Calculations on (OF₂)(PF₅) [P1̄] with DFT-HSE06 yield a calculated E_g (direct) of 6.01 eV.